POF3(a) → PF3(a) + O(a) on the Rh(211) facet by rev-vdW-DF2 → O-P bond length in the transition state (breaking bond) 2.12 Å, rigid-slab imaginary frequency at the first-order saddle point, given as a positive number 191 cm^-1, total net Bader charge of the adsorbed species in the TS geometry -0.67 e, ZPE difference between transition state and initial state -0.02 eV
PO* dissociation to O* and P* on the Ru(0001) surface by rev-vdW-DF2 → O-P bond length in the transition state (breaking bond) 2.00 Å, rigid-slab imaginary frequency at the first-order saddle point, given as a positive number 318 cm^-1, total net Bader charge of the adsorbed species in the TS geometry -0.65 e, ZPE difference between transition state and initial state -0.04 eV